Calculated properties

* wurtzite AlN (space group P63mc), O on N's site next to Ti on Al's site, charge 0, spin 1, about Cs symmetry, nucleus: Ti with 3 N at 2.06 to 2.14 Å and 1 O at 2.16 Å, part of the defect and with the most spin: r2SCAN on HSE06 geometries (remark: transition-metal guests' couplings missed their lab check; the orbital term is left out, and may be large; in a test radical the isotropic part was over 25% off the all-electron value) ⁴⁷Ti anisotropic hyperfine coupling b (A∥ = a + 2b) -2.45 MHz